compound & symmetry & case & method & remark & result \\
\hline
Mg2TiO4 & P4122 & Sb substituting for Mg (4-fold site), 1 in 8 & HSE06 & - & theoretical largest gap near E$_{F}$ 1.684 eV; theoretical HOMO-LUMO energy gap ΔE$_{HL}$ 1.594 eV; total spin magnetic moment of the cell 1 Bohr magnetons; max. atomic spin moment m$_{s}$ 0.442 Bohr magnetons \\
NiSiTa(100) slab & No. 62 & d$_{slab}$ = 9.2 Å & HSE06 & doubtful: it includes the strain energy of another functional's geometry & E$_{surf}$ 3.25 J m-2 \\
CaMgC3 & Pmn21 & - & LDA & - & average volume per atom 14.0 Å^3/atom \\
CCr$_{3}$(001) slab & No. 62 & d$_{slab}$ = 11.2 Å & r2SCAN & - & mean nearest-neighbour distance 2.000 Å; z$_{max}$ − z$_{min}$ of the slab's atomic positions 9.686 Å; separation of the closest pair of atoms 1.916 Å \\